Computed values

- Ni(Me-amd)2 adsorbed on Al-terminated NiAl(100), Me-amd: N,N'-dimethylacetamidinate: detailed balance with unit sticking on optB88-vdW//rev-vdW-DF2 (remark: the same calculation in rev-vdW-DF2 missed its lab check on binding energies; some starts fell apart, so it may be short-lived) base-10 logarithm of the desorption rate constant in s⁻¹ at 200 °C -44.8, base-10 logarithm of the desorption rate constant in s⁻¹ at 300 °C -32.9, base-10 logarithm of the desorption rate constant in s⁻¹ at 400 °C -24.6
- amorphous Ga-Zn oxide (Ga:Zn = 2:1), O atom (bonded to 2 Ga and 1 Zn at 1.85 to 1.94 Å), defect-free, quenched sample 4: LAK on r2SCAN geometries (remark: such values missed their lab check; a learned potential made the glass) ¹⁷O quadrupole coupling constant (C_Q) 5.32 MHz
- ordered Hf0.5Zr0.5O2 [#7], (F(O)–La(Hf)) defect complex, an ordered alloy, in its lowest form at each charge: DD-r2SCAN (remark: the supercell may bias an open shell's anisotropy; not checked against measurements) linear strain dependence of the formation energy under in-plane biaxial tension on (001), defect charge -1, Fermi level pinned at the valence band edge -285 meV/%, strain derivative of the defect formation energy under uniaxial tension along [100], charge state -1, Fermi level at the VBM -43 meV/%
- the reaction Co(CO)3(NO)(g) + 2 SiH2Cl2(g) → CoSi2(s) + 3 CO(g) + NO(g) + 4 HCl(g): RPBE//rev-vdW-DF2 (remark: this method missed its lab check, putting depositions too far uphill) reaction energy without zero-point or thermal corrections 5.12 eV, free energy change of the reaction at 200 °C, 1 bar of each gas 1.78 eV, free energy change of the reaction at 300 °C, 1 bar of each gas 1.14 eV, free energy change of the reaction at 400 °C, 1 bar of each gas 0.51 eV